Computed values

O8SiTi3 [C2/m] (+2% biaxial strain in the (001) plane, other dimensions held) was studied in PBEsol, where its mean distance to the nearest neighbour equals 1.875 Å, its shortest distance from O to its first shell of neighbours equals 1.810 Å and its longest distance from O to its first shell of neighbours equals 2.008 Å. Ge2Hg3K2S8 [C2] (+3% uniaxial strain along [100], other dimensions held) was studied in PBEsol, where its mean distance to the nearest neighbour equals 2.392 Å, its shortest distance from S to its first shell of neighbours equals 2.180 Å and its longest distance from S to its first shell of neighbours equals 2.431 Å. Mg3S5SeZn3 [P3m1] (-2.25% uniaxial strain along [11-20], other dimensions held) was studied in r²SCAN, where its mean distance to the nearest neighbour equals 2.370 Å, its shortest distance from S to its first shell of neighbours equals 2.319 Å and its longest distance from S to its first shell of neighbours equals 2.438 Å. Within PBE, a 2D sheet of SSeTi (on the lattice of SnSSe) is found to have a mean distance to the nearest neighbour of 2.428 Å, a height between the outermost atoms of 2.830 Å and a mean distance from the Ti site to its 6 nearest neighbours of 2.571 Å.